Simulation summary

4H-SiC (P63mc), Cr on C's site, 4H polytype, quasi-cubic (k) C site, neutral, 2 unpaired electrons, Cr relaxed off the site, like an interstitial beside a vacancy, averaged over directions by HSE06 (partly with r2SCAN force constants) + T-matrix and Boltzmann transport (remark: the same calculation in r2SCAN missed its lab check; leaves out scattering by the defect's spin or reorientation; rough, as it's largely extrapolated to long waves; from a small supercell, whose images affect the defect strongly) => lattice thermal conductivity at 300 K (1e21 defects/cm³) 63.4 W/(m K)
rhombohedral indium gallium zinc oxide (R3m, #160), boron substitutional on indium, ordered host, q = 0, B relaxes off-site to an interstitial-like position next to a vacancy, n_def = 1 × 10²⁰ cm⁻³ by PBEsol (partly with r2SCAN force constants) + T-matrix and Boltzmann transport (remark: the same calculation in r2SCAN missed its lab check; the real, disordered material conducts heat much less well) => lattice thermal conductivity at 300 K (along c) 12.9 W/(m K)